Calculated properties

Calculations on the LaO2TeY(100) surface (space group #107) (film thickness 6.0 Å) with r²SCAN yield a work function of 3.3 eV. With r²SCAN, we obtain for the Ag5Se(10-10) surface (space group #189) (film thickness 17.5 Å) a theoretical band gap of 0.0 eV.